Simulation summary

AsSSn₂ (R-3m, rhombohedral), compare: mixture by PBEsol against the same mixture → E(compound) − E(competing-phase mixture) in PBEsol 61 meV atom⁻¹
Nd₃Sb₅Zr (P6₃/mcm, hexagonal), compare: mixture by PBEsol against the same mixture → E(compound) − E(competing-phase mixture) in PBEsol -4 meV atom⁻¹
NiHg (Pm-3m), compare: mixture by PBEsol against the same mixture → E(compound) − E(competing-phase mixture) in PBEsol 140 meV atom⁻¹
RbZrCl5 (C2/m), compare: mixture by PBEsol against the same mixture → E(compound) − E(competing-phase mixture) in PBEsol 47 meV atom⁻¹
TaNBr (Pmmn), compare: mixture by PBEsol against the same mixture → E(compound) − E(competing-phase mixture) in PBEsol 34 meV atom⁻¹
H₃V₂Zr (R-3m, rhombohedral), compare: mixture by PBEsol against the same mixture → E(compound) − E(competing-phase mixture) in PBEsol 62 meV atom⁻¹
SbTe₄Th₅ (I4/m, tetragonal), compare: mixture by PBEsol against the same mixture → E(compound) − E(competing-phase mixture) in PBEsol 85 meV atom⁻¹
Pd3ZnIn2 (P-3m1), compare: mixture by PBEsol against the same mixture → E(compound) − E(competing-phase mixture) in PBEsol 23 meV atom⁻¹